Simulation summary

When A15 Nb3Si [Pm-3n] (+2% biaxial strain in the (001) plane) is calculated with MS2, the density of states within about 0.2 eV of the Fermi level is 1.282 states/eV per atom.